DFT results

formula; symmetry; method; shear modulus μ [GPa]; elastic modulus [GPa]; Poisson's coefficient ν; density [g cm⁻³]; bulk modulus of elasticity [GPa]; universal elastic anisotropy index
orthorhombic CrMg14O16V; Pmmm; r²SCAN+U; 116; 283; 0.22; 3.84; 167; 0.38
hexagonal C2SeSnV4; P-6m2; r²SCAN; 85.5; 217; 0.27; 6.85; 154; 0.01